Simulation summary

ilmenite-type ZnSiO₃ (space group R-3), Cu-on-Si substitution, 1 in 8; HSE06 hybrid DFT; net spin moment of the cell: 1 μB; largest spin moment on one atom: 0.796 μB